First-principles data

At the a mean-field microkinetic model on r²SCAN+rVV10//rev-vdW-DF2 (worse than guessing on published processes) level, thermal ALD of Rh on Rh(111) from [RhCl(PF3)2]2, then NH3 (doses: 10 Pa for 2 s then 100 Pa for 10 s, with 5 s purges) (remark: this model missed its lab check; depends on steps whose barriers are unknown; the slab's lower magnetic state isn't used; self-limited growth) shows a net per-cycle Rh growth at 400 °C of 3.3 atoms/nm².